DFT results

GeSi4C4Sn [I-4, #82], under uniaxial strain of +1.5% in the [001] direction, other dimensions fixed by DFT-r2SCAN → average nearest-neighbour interatomic distance 1.989 angstrom, minimum first-shell distance around Si 1.922 angstrom, largest Si–ligand distance in the first coordination shell 1.945 angstrom
LiTiNO [P-6m2, #187], with the lattice vectors of LiZrNO by DFT-r2SCAN → average nearest-neighbour interatomic distance 2.107 angstrom, mean distance d_avg of the 5 nearest atoms from the Ti site 2.110 angstrom
ZrHfGeS6 [P3m1, #156], with the lattice vectors of ZrTiGeS6 by r²SCAN+rVV10 → average nearest-neighbour interatomic distance 2.492 angstrom, mean distance d_avg of the 6 nearest atoms from the Hf site 2.513 angstrom
Bi3S3O2 [I4/mmm], +2.4% biaxial strain in the (001) plane, other dimensions held by r²SCAN+D3(BJ) → average nearest-neighbour interatomic distance 2.424 angstrom, minimum first-shell distance around Bi 2.361 angstrom, largest Bi–ligand distance in the first coordination shell 2.868 angstrom